DFT results

compound; space group; functional; result
Al2Cu2Te3S; C2, monoclinic; r²SCAN+rVV10; V/N 24.5 Å³/atom
Bi8Ga15VP8; C2, monoclinic; r²SCAN+rVV10; bulk modulus 63 GPa